Simulation summary

| Compound | Symmetry | Case | Theory | Remark | Result |
|---|---|---|---|---|---|
| SiC | P63mc | In substituting for Si at an a-type threading edge dislocation (TED), 4H polytype, Burgers vector 1/3⟨11-20⟩, line along [0001], glide plane (1-100), lowest core structure found, one defect per 10.1 Å of line | dielectric-dependent r2SCAN hybrid on r2SCAN geometries | the same calculation in r2SCAN missed its lab check in Si; may not be converged with the cell's size; a better reconstructed core would probably bind less | binding energy to the dislocation in charge state -1 (positive = attractive) 3.05 eV |
| Si | Fd-3m | perfect 60° dislocation with an interstitial Cl at its core,, Burgers vector 1/2⟨110⟩, line along ⟨110⟩, glide plane (111), core structure: glide set, with a 5/7 ring and its core atoms paired along the line, one defect per 15.4 Å of line | HSE06 on r2SCAN geometries | the same calculation in r2SCAN missed its lab check | binding energy to the dislocation in charge state +1 (positive = attractive) 2.45 eV |
| InP | F-43m | lithium interstitial at the P-core 30-degree Shockley partial, Burgers vector 1/6⟨112⟩, line along ⟨110⟩, glide plane (111), core structure: glide set, with its core atoms paired along the line, one defect per 16.7 Å of line | DFT (r2SCAN) | this method missed its lab check in Si; only the best place tried, as it's hardly bound or is repelled; includes the potential of a charged line, which depends on the cell | binding energy to the dislocation in charge state +1 (positive = attractive) -0.04 eV |
| GaAs | F-43m | N_As at the Ga core of the perfect 60° dislocation, Burgers vector 1/2⟨110⟩, line along ⟨110⟩, glide plane (111), core structure: glide set, with a 5/7 ring and a single period, one defect per 16.0 Å of line | HSE06 on r2SCAN geometries | the same calculation in r2SCAN missed its lab check in Si | binding energy to the dislocation in charge state 0 (positive = attractive) 1.02 eV |